First-principles data

When orthorhombic Cs2CaSe2 in No. 72 is calculated with r2SCAN+SOC, the electron effective mass m* is 0.33 mₑ.
When tetragonal MgHgGePbP4 in No. 82 is calculated with MS1, the electron effective mass m* is 0.05 mₑ.
When a 2D sheet of orthorhombic stannous oxide in No. 29 (1-layer) is calculated with rVV10, the electron effective mass m* is 0.71 mₑ.
When orthorhombic Mg6S5Te in No. 21 is calculated with DFT-HSE06, the electron effective mass m* is 0.29 mₑ.
When tetragonal CaAl2Te4 in No. 97 is calculated with DFT-PBEsol, the electron effective mass m* is 0.26 mₑ.
We ran SCAN on monoclinic barium indium oxide in No. 12 and found that its electron effective mass m* is 0.32 mₑ.
When monoclinic W3Mo2S6Se4 in No. 8 is calculated with HISS (remark: doubtful), the electron effective mass m* is 0.59 mₑ.
We ran MS0 on orthorhombic Rb2MgHF3 in No. 71 and found that its electron effective mass m* is 0.76 mₑ.
We ran rVV10 on a sheet of MgTeMoO6 in P21212 (2 layers) and found that its electron effective mass m* is 1.21 mₑ.
We ran optB86b-vdW on tetragonal SnGeSi4 in No. 119 and found that its electron effective mass m* is 0.27 mₑ.
When a 2D sheet of hexagonal tungsten telluride in No. 187 (thickness of 2 layers) is calculated with DFT-HSE06, the electron effective mass m* is 0.27 mₑ.
When K2SrZn2S4 in C2/m is calculated with PBEsol+D3(BJ), the electron effective mass m* is 0.28 mₑ.